Calculated properties

crystal  case  method  remark  mean Te nearest-neighbour bond length [angstrom]  distance from Te to its closest neighboring atom [angstrom]  max. Te NN distance [angstrom]  displacement Δr of Te relative to the host lattice site [angstrom]  average nearest-neighbor distance of the replaced atom in the undoped crystal [angstrom]  average linear lattice strain if the cell were allowed to relax [%]
4H-SiC (P63mc) with Te on 1.56% of the Si sites (7.6×10²⁰ cm⁻³)  periodic array of neutral dopants, site beside 4 C (hexagonal), at the undoped r2SCAN lattice, site symmetry 3m  DFT-r2SCAN  not checked against measurements; another form is close in energy, and other methods may prefer it  2.135  2.088  2.276  0.36  1.888  0.282